{"formula": "InVC2", "sg": "P3m1", "case": "+2% uniaxial strain along [0001]", "xc": "PBE", "energy relative to the unstrained cell [meV/atom]": 2.801, "uniaxial stress, positive in tension [GPa]": 3.006}
{"formula": "WO3 (tungsten trioxide)", "sg": "Pm-3m", "case": "-3% uniaxial strain along [110]", "xc": "vdW-DF-C09", "energy relative to the unstrained cell [meV/atom]": 8.822, "uniaxial stress, positive in tension [GPa]": -6.709}
{"formula": "Ga5AlP6", "sg": "Cm", "case": "+0.75% shear strain between [001] and [010]", "xc": "PET-OMAD-S (machine-learned potential)", "energy relative to the unstrained cell [meV/atom]": 0.193, "shear stress [GPa]": 0.382}
{"formula": "HfSSe", "case": "nanosheet, +0.5% biaxial strain in its plane", "xc": "PET-MAD-S 1.6 (machine-learned potential)", "energy relative to the unstrained cell [meV/atom]": 0.540, "mean in-plane stress, positive in tension [N/m]": 0.430}